DFT results

O vacancy near the interface of SiO2 on relaxed Si0.25Ge0.75(001), 0.1 Å into the Si0.25Ge0.75 from interface 1, total charge 0, reaction: Si-Si + H2O → Si-OH + H-Si | r2SCAN + transition-state theory with a kT/h prefactor (remark: one path at one site in one model; not checked against measurements) | log10(kf/s⁻¹) with zero-point energy correction at 125 °C: -11.2 | log10(kf/s⁻¹) with zero-point energy correction at 400 °C: -1.1 | log10 of the reverse-reaction rate per second with zero-point vibrational energy correction, 125 °C: -9.2 | log10 of the reverse-reaction rate per second with zero-point vibrational energy correction, 400 °C: 0.1
hydroxylated monoclinic ZrO2(-111), with 4.5 bridging OH per nm², reaction MoCp2H2 → MoH(C5H5)2* + H* (MoCp2H2 = bis(cyclopentadienyl)dihydridomolybdenum), 1.33 nm² cell | r2SCAN+rVV10 | atoms-in-molecules (AIM) charge of the reacting Zr atom at the transition state: 2.62 e | atoms-in-molecules (AIM) charge of the reacting O atom at the transition state: -1.26 e | atoms-in-molecules (AIM) charge of the reacting Mo atom at the transition state: 1.47 e | atoms-in-molecules (AIM) charge of the reacting H atom at the transition state: -0.52 e
gas-phase ion-pair dissociation e⁻ + MoF5(OH) → MoF4(OH)⁺ + F⁻ + e⁻ | r2SCAN-D4//ωB97X-D3(BJ) (remark: not checked against measurements; a structure keeps a stray imaginary mode) | thermochemical reaction threshold ΔE(0 K): 9.82 eV
Ru(0001) surface with a monolayer of hydrogen adsorbed at fcc hollow sites, N atom (bonded to H, C and N) of intact adsorbed 1,2,4-triazole, coverage = 0.99/nm2 | r2SCAN+rVV10 | N-H bond distance: 1.02 Å | N-C bond distance: 1.34 Å | nitrogen–nitrogen bond length: 1.35 Å | perpendicular height above the outermost heavy atom of the adsorbate-free substrate: 3.2 Å